Simulation summary

According to r²SCAN+U, double perovskite CrFeLa2O6 (P21/c) has a rms displacement at 298 K (Cr, a) of 0.055 Å, a rms displacement at 298 K (Cr, b) of 0.055 Å, a rms displacement at 298 K (Cr, c) of 0.055 Å, a rms displacement at 298 K (O, a) of 0.079 Å, a rms displacement at 298 K (O, b) of 0.084 Å and a rms displacement at 298 K (O, c) of 0.080 Å.
At the r2SCAN level, orthorhombic ScLaS3 (Pnma) shows a rms displacement at 298 K (La, a) of 0.085 Å, a rms displacement at 298 K (La, b) of 0.101 Å, a rms displacement at 298 K (La, c) of 0.106 Å, a rms displacement at 298 K (Sc, a) of 0.085 Å, a rms displacement at 298 K (Sc, b) of 0.083 Å and a rms displacement at 298 K (Sc, c) of 0.090 Å.
According to r2SCAN, orthorhombic SnNd2S5 (Pbam) has a rms displacement at 298 K (S, a) of 0.094 Å, a rms displacement at 298 K (S, b) of 0.097 Å and a rms displacement at 298 K (S, c) of 0.083 Å.
According to r²SCAN+U, trigonal TiMn2Sr3O9 (P-3m1) has a rms displacement at 298 K (O, c) of 0.081 Å and a rms displacement at 298 K (O, perpendicular to c) of 0.081 Å.
According to r2SCAN, Zn2GeSiAs4 (I-42m) has a rms displacement at 298 K (Zn, c) of 0.102 Å, a rms displacement at 298 K (Zn, perpendicular to c) of 0.102 Å, a rms displacement at 298 K (Ge, c) of 0.089 Å, a rms displacement at 298 K (Ge, perpendicular to c) of 0.085 Å, a rms displacement at 298 K (Si, c) of 0.087 Å and a rms displacement at 298 K (Si, perpendicular to c) of 0.084 Å.
At the r2SCAN level, orthorhombic HgNaPO4 (Cmcm) shows a rms displacement at 298 K (P, a) of 0.081 Å, a rms displacement at 298 K (P, b) of 0.089 Å, a rms displacement at 298 K (P, c) of 0.073 Å, a rms displacement at 298 K (O, a) of 0.117 Å, a rms displacement at 298 K (O, b) of 0.114 Å and a rms displacement at 298 K (O, c) of 0.100 Å.
According to r²SCAN+U, monoclinic TiFeO3 (Cc) has a rms displacement at 298 K (O, a) of 0.073 Å, a rms displacement at 298 K (O, b) of 0.075 Å and a rms displacement at 298 K (O, c) of 0.075 Å.
At the r²SCAN+rVV10 level, CuAlP2Se6 (R3) shows a rms displacement at 298 K (Cu, c) of 0.253 Å, a rms displacement at 298 K (Cu, perpendicular to c) of 0.107 Å, a rms displacement at 298 K (Al, c) of 0.142 Å, a rms displacement at 298 K (Al, perpendicular to c) of 0.102 Å, a rms displacement at 298 K (P, c) of 0.132 Å and a rms displacement at 298 K (P, perpendicular to c) of 0.087 Å.
At the r2SCAN level, orthorhombic AlLaO3 (Cmcm) shows a rms displacement at 298 K (O, a) of 0.089 Å, a rms displacement at 298 K (O, b) of 0.088 Å and a rms displacement at 298 K (O, c) of 0.081 Å.
At the r2SCAN level, CaNb4O11 (P6322) shows a rms displacement at 298 K (Ca, c) of 0.101 Å, a rms displacement at 298 K (Ca, perpendicular to c) of 0.092 Å, a rms displacement at 298 K (Nb, c) of 0.070 Å, a rms displacement at 298 K (Nb, perpendicular to c) of 0.078 Å, a rms displacement at 298 K (O, c) of 0.085 Å and a rms displacement at 298 K (O, perpendicular to c) of 0.092 Å.
According to r2SCAN, white tin (Sn) has a rms displacement at 298 K (Sn, c) of 0.147 Å and a rms displacement at 298 K (Sn, perpendicular to c) of 0.126 Å.
According to r²SCAN+rVV10, orthorhombic Ag3Gd2CsTe5 (Cmcm) has a rms displacement at 298 K (Cs, a) of 0.144 Å, a rms displacement at 298 K (Cs, b) of 0.138 Å, a rms displacement at 298 K (Cs, c) of 0.136 Å, a rms displacement at 298 K (Ag, a) of 0.143 Å, a rms displacement at 298 K (Ag, b) of 0.146 Å and a rms displacement at 298 K (Ag, c) of 0.155 Å.
According to r²SCAN+rVV10, monoclinic SnHgCu2TeSe3 (Cm) has a rms displacement at 298 K (Sn, a) of 0.112 Å, a rms displacement at 298 K (Sn, b) of 0.116 Å, a rms displacement at 298 K (Sn, c) of 0.109 Å, a rms displacement at 298 K (Te, a) of 0.114 Å, a rms displacement at 298 K (Te, b) of 0.124 Å and a rms displacement at 298 K (Te, c) of 0.121 Å.
At the r2SCAN level, triclinic Ca5Ge3O11 (P-1) shows a rms displacement at 298 K (O, a) of 0.100 Å, a rms displacement at 298 K (O, b) of 0.098 Å and a rms displacement at 298 K (O, c) of 0.096 Å.
According to r²SCAN+rVV10, VS3 (P21/m) has a rms displacement at 298 K (V, a) of 0.082 Å, a rms displacement at 298 K (V, b) of 0.078 Å, a rms displacement at 298 K (V, c) of 0.075 Å, a rms displacement at 298 K (S, a) of 0.088 Å, a rms displacement at 298 K (S, b) of 0.094 Å and a rms displacement at 298 K (S, c) of 0.105 Å.
At the r2SCAN level, orthorhombic NiScSi (Pnma) shows a rms displacement at 298 K (Si, a) of 0.079 Å, a rms displacement at 298 K (Si, b) of 0.066 Å and a rms displacement at 298 K (Si, c) of 0.072 Å.
At the r2SCAN level, monoclinic NbLa2KO6 (C2/m) shows a rms displacement at 298 K (Nb, a) of 0.066 Å, a rms displacement at 298 K (Nb, b) of 0.066 Å, a rms displacement at 298 K (Nb, c) of 0.064 Å, a rms displacement at 298 K (O, a) of 0.088 Å, a rms displacement at 298 K (O, b) of 0.090 Å and a rms displacement at 298 K (O, c) of 0.095 Å.
According to r²SCAN+rVV10, trigonal NaMn(SCN)3·3H2O (P-3) has a rms displacement at 298 K (O, c) of 0.208 Å, a rms displacement at 298 K (O, perpendicular to c) of 0.173 Å, a rms displacement at 298 K (N, c) of 0.185 Å, a rms displacement at 298 K (N, perpendicular to c) of 0.169 Å, a rms displacement at 298 K (H, c) of 0.297 Å and a rms displacement at 298 K (H, perpendicular to c) of 0.220 Å.
At the r2SCAN level, monoclinic Sn2Mg3Ba (C2/m) shows a rms displacement at 298 K (Sn, a) of 0.104 Å, a rms displacement at 298 K (Sn, b) of 0.105 Å and a rms displacement at 298 K (Sn, c) of 0.108 Å.
According to r²SCAN+rVV10, tetragonal PdKPS4 (P42/mnm) has a rms displacement at 298 K (S, c) of 0.170 Å and a rms displacement at 298 K (S, perpendicular to c) of 0.180 Å.
According to r²SCAN+rVV10, BaP3 (C2/m) has a rms displacement at 298 K (Ba, a) of 0.102 Å, a rms displacement at 298 K (Ba, b) of 0.109 Å, a rms displacement at 298 K (Ba, c) of 0.102 Å, a rms displacement at 298 K (P, a) of 0.103 Å, a rms displacement at 298 K (P, b) of 0.096 Å and a rms displacement at 298 K (P, c) of 0.101 Å.
According to r2SCAN, orthorhombic Co2RbSe3 (Cmcm) has a rms displacement at 298 K (Rb, a) of 0.180 Å, a rms displacement at 298 K (Rb, b) of 0.227 Å, a rms displacement at 298 K (Rb, c) of 0.156 Å, a rms displacement at 298 K (Co, a) of 0.126 Å, a rms displacement at 298 K (Co, b) of 0.155 Å and a rms displacement at 298 K (Co, c) of 0.110 Å.
At the r2SCAN level, rhombohedral ordered Mg0.5Cd0.5S (R3m) shows a rms displacement at 298 K (Mg, c) of 0.118 Å, a rms displacement at 298 K (Mg, perpendicular to c) of 0.118 Å, a rms displacement at 298 K (Cd, c) of 0.127 Å, a rms displacement at 298 K (Cd, perpendicular to c) of 0.131 Å, a rms displacement at 298 K (S, c) of 0.113 Å and a rms displacement at 298 K (S, perpendicular to c) of 0.115 Å.
At the r2SCAN level, tetragonal GaPt2Ti2Sb (I-42d) shows a rms displacement at 298 K (Sb, c) of 0.067 Å and a rms displacement at 298 K (Sb, perpendicular to c) of 0.066 Å.
At the r2SCAN level, triclinic ZrSr4N4 (P-1) shows a rms displacement at 298 K (Sr, a) of 0.095 Å, a rms displacement at 298 K (Sr, b) of 0.092 Å, a rms displacement at 298 K (Sr, c) of 0.096 Å, a rms displacement at 298 K (Zr, a) of 0.070 Å, a rms displacement at 298 K (Zr, b) of 0.068 Å and a rms displacement at 298 K (Zr, c) of 0.072 Å.
At the r²SCAN+rVV10 level, monoclinic SrBaSiS4 (P21/m) shows a rms displacement at 298 K (Ba, a) of 0.125 Å, a rms displacement at 298 K (Ba, b) of 0.118 Å, a rms displacement at 298 K (Ba, c) of 0.098 Å, a rms displacement at 298 K (Sr, a) of 0.116 Å, a rms displacement at 298 K (Sr, b) of 0.159 Å and a rms displacement at 298 K (Sr, c) of 0.099 Å.
At the r²SCAN+U level, tetragonal FeYO4 (I41/amd) shows a rms displacement at 298 K (Y, c) of 0.063 Å, a rms displacement at 298 K (Y, perpendicular to c) of 0.081 Å, a rms displacement at 298 K (Fe, c) of 0.058 Å, a rms displacement at 298 K (Fe, perpendicular to c) of 0.083 Å, a rms displacement at 298 K (O, c) of 0.083 Å and a rms displacement at 298 K (O, perpendicular to c) of 0.115 Å.
According to r²SCAN+U, α-Cr2SrO4 has a rms displacement at 298 K (O, a) of 0.070 Å, a rms displacement at 298 K (O, b) of 0.072 Å and a rms displacement at 298 K (O, c) of 0.067 Å.
At the r2SCAN level, Cu2MgO4 (R3m) shows a rms displacement at 298 K (Cu, c) of 0.071 Å, a rms displacement at 298 K (Cu, perpendicular to c) of 0.066 Å, a rms displacement at 298 K (Mg, c) of 0.073 Å, a rms displacement at 298 K (Mg, perpendicular to c) of 0.075 Å, a rms displacement at 298 K (O, c) of 0.078 Å and a rms displacement at 298 K (O, perpendicular to c) of 0.078 Å.
According to r2SCAN, monoclinic K2SbB3O8 (P21/c) has a rms displacement at 298 K (K, a) of 0.118 Å, a rms displacement at 298 K (K, b) of 0.124 Å, a rms displacement at 298 K (K, c) of 0.126 Å, a rms displacement at 298 K (Sb, a) of 0.057 Å, a rms displacement at 298 K (Sb, b) of 0.068 Å and a rms displacement at 298 K (Sb, c) of 0.075 Å.
At the r²SCAN+rVV10 level, orthorhombic Cd2HgTe3 (Cmc21) shows a rms displacement at 298 K (Te, a) of 0.144 Å, a rms displacement at 298 K (Te, b) of 0.145 Å and a rms displacement at 298 K (Te, c) of 0.149 Å.
According to r2SCAN, sternbergite (Fe2AgS3) has a rms displacement at 298 K (S, a) of 0.115 Å, a rms displacement at 298 K (S, b) of 0.122 Å and a rms displacement at 298 K (S, c) of 0.133 Å.